Calculated properties

PBE0-D3(BJ)/SMD//B3LYP-D4 gives the OH⁻/N(CH$_3$)$_4$⁺ etching of the Ge-H bond of the Ge(SiH$_3$)$_3$-H cluster (model for SiGe) in water (direct mechanism with no adduct intermediate, 3 additional explicit waters, preformed etchant complex at 1 mol/L) (remark: this method missed its lab check) a G$_{rel}$ of the reactant complex (RC) at 25 °C, with the infinitely separated reactants set to zero of 29.0 kJ/mol, a ΔG(separated reactants → intermediate) at 25 °C, with the bond cleaved and a new substituent on the central atom of 112.1 kJ/mol and a ΔG$_{PC}$ relative to isolated reactants (T = 25 °C) of 26.6 kJ/mol. optB88-vdW//rev-vdW-DF2 predicts that the reaction iPr-amd* → CH3CH(CH3)NCCH3* + CH3CH(CH3)N* on Al-terminated Ni2Al3(10-11) (iPr-amd: N,N'-diisopropylacetamidinate) (remark: not checked against measurements) has a ΔE of reaction with adsorbates at infinite separation of -0.95 eV. r2SCAN+rVV10 predicts that the band of the Si-Cl stretch of Cl bonded to Si (2 modes per cell) at the reacting site after the step HfCl3* → HfCl2* + Cl* (earlier: HfCl4 dissociates at its bond to Cl) on pristine Si(100) in the p(2×2) asymmetric-dimer structure (supercell cross-section 1.2 nm²) (remark: the product may have lower forms) has a mean length of the bonds involved in the stretch of 2.074 Å and a longitudinal Cartesian force constant between the bonded atoms of 13.7 eV/Å². r2SCAN+rVV10 predicts that a C atom (in C12H10Co2O6; bonded to O, C and 2 Co) of reacted dicobalt hexacarbonyl tert-butylacetylene (rearranged) on bare monoclinic HfO2(-111) (coverage 0.76 per nm²) (remark: other products may be lower) has a carbon–oxygen bond length of 1.25 Å, a carbon–carbon bond length of 1.44 Å, a smallest bond length d(C–Co) of 2.00 Å, a distance from C to its farthest bonded Co neighbor of 2.19 Å and a perpendicular height above the outermost heavy atom of the adsorbate-free substrate of 1.8 Å. r2SCAN ΔSCF on r2SCAN+rVV10 geometries gives an F atom (in C5HF6O2; bonded to C; F-C 1.31 Å; one of 2 alike) of reacted hexafluoroacetylacetone (enol) (split into C5HF6O2 (on Ga and N) and H (on N)) on bare GaN(10$\bar{1}$0) surface (surface coverage 1.01 nm⁻²) (remark: its lab check passed, but had no case like this; other products may be lower) a F 1s binding energy (referenced to the vacuum level of the adsorbate-free surface, calibrated to one measured line) of 693.63 eV. DD-r2SCAN gives antisite Si on the N sublattice adjacent to B on the Si site in β-silicon nitride [#176] (on N bonded to 3 Si at 1.73 Å on average, magnetization 1 μB per cell at charge -1 and 0 μB per cell at charge -2, not the lowest-energy form at charge -2) (remark: one charge is never the lowest (negative U); the same atoms are lower as another defect; such values missed their lab check) a Franck–Condon shift d$_{FC}$ in charge state -1, from the geometry of charge state -2 of 0.73 eV, a Huang-Rhys parameter for charge state -1, from the relaxed geometry of charge state -2 of 9.3, a ħω_eff, charge state q = -1, along the -1/-2 configuration coordinate of 68 meV, a Franck–Condon shift d$_{FC}$ in charge state -2, from the geometry of charge state -1 of 0.73 eV, a Huang-Rhys parameter for charge state -2, from the relaxed geometry of charge state -1 of 9.3 and a ħω_eff, charge state q = -2, along the -1/-2 configuration coordinate of 69 meV. RPBE + transition-state theory with r2SCAN vibrations gives the Si monovacancy on C11b MoSi$_2$(112) with Si termination (lowest-energy surface reconstruction found within the (1×1) cell) (remark: the same calculation in r2SCAN missed its lab check on pure metals' adatoms; may depend on the cell's size; this form of the face wouldn't be stable in equilibrium; may not be converged with the cell's size) a common logarithm of the surface mass-transport product δD (cm³/s) across [11$\bar{1}$] in stoichiometric material at 100 °C of -23.3, a common logarithm of the surface mass-transport product δD (cm³/s) across [11$\bar{1}$] in stoichiometric material at 300 °C of -18.7 and a common logarithm of the surface mass-transport product δD (cm³/s) across [11$\bar{1}$] in stoichiometric material at 400 °C of -17.4. PBEsol on HSE06 geometries gives Mn on the Zr site in monoclinic zirconia [#14] (charge +1, spin 2, about C1 symmetry, nucleus: O with 1 Mn at 1.87 Å and 2 Zr at 2.10 Å, 1.87 Å from the atom with the most spin) an a$_{iso}$(¹⁷O) of -0.17 MHz, a ¹⁷O dipolar hyperfine coupling T (A∥ = a$_{iso}$ + 2T) of 3.22 MHz, a ¹⁷O quadrupole coupling constant of -3.51 MHz and a spin density integrated over the atom's Voronoi cell of 0.057 electrons. r2SCAN gives an H on metal at interstitial H (charge -1) in amorphous ternary oxide containing indium and zinc in a mole ratio of 1 to 3 (remark: such values missed their lab check, which had only other elements; a learned potential made the glass; some sites may ionize in a larger cell; some sites aren't minima in HSE06; some sites include a lasting rearrangement of the glass; most sites probably have a lower form) a mean abs(C_Q) of ²H over 15 sites coordinated by 2 Zn of 0.055 MHz and a mean abs(C_Q) of ²H over 3 sites coordinated by 3 Zn of 0.060 MHz. RPBE on r2SCAN geometries predicts that In in solid solution in Mo$_3$Al [#223] (chemical potentials bounded by the elemental phases or spontaneous vacancy formation, competing compounds not considered) (remark: the same calculation in r2SCAN missed its lab check; this route is in doubt) has a Mo-rich equilibrium activation enthalpy of diffusion via V_Mo, with its most stable site as the zero of energy of 6.87 eV and a Q (V_Mo mechanism, equilibrium, Al-rich, from the most stable site) of 5.33 eV. r2SCAN gives an In atom (bonded to 5 O; 3.76 Å from the defect) at two interstitial H from a split H2 (charge 0; as one H on metal and a hydroxyl; the metals nearest to either H are Zn at 1.9 Å, In at 1.9 Å, Ga at 2.4 Å, In at 2.5 Å and Zn at 3.2 Å) in InGaZnO$_4$ (amorphous, low density, 4.75 g/cm³) (remark: not checked against measurements; a learned potential made the glass; with the core hole its sign may differ) an initial-state ΔBE(In 1s) vs. the In mean in the defect-free film of 0.09 eV and an In 1s binding energy shift in the initial-state approximation, relative to the same atom without the defect of 0.36 eV. r2SCAN on HSE06 geometries predicts that C on the B site adjacent to C on the B site in c-boron nitride (charge -1, spin 1/2, about C1 symmetry, nucleus: B with 4 N at 1.55 to 1.61 Å, 2.65 Å from the atom with the most spin) (remark: this charge is never the stable one; in a test radical the isotropic part was over 25% off the all-electron value) has an a$_{iso}$(¹¹B) of 21.0 MHz and an A$_{dip}$(¹¹B) (A∥ = A$_{iso}$ + 2A_dip) of 2.05 MHz.